{"formula": "monoclinic Fe3NiP4", "sg": "Pm", "case": "element: Fe", "xc": "DFT-r2SCAN", "span of ⁵⁷Fe chemical isomer shifts among the iron sites [mm/s]": 0.05, "QS of ⁵⁷Fe [mm/s]": 0.69}